A nearest-neighbor V_As–C_As pair in cubic AsGa (charge -1, spin 1/2, about C1 symmetry) was studied in HSE06 (remark: this charge is never the stable one), where its net spin on all the As atoms equals 0.33 electrons, its net spin on all the C atoms equals 0.00 electrons and its net spin on all the Ga atoms equals 0.67 electrons.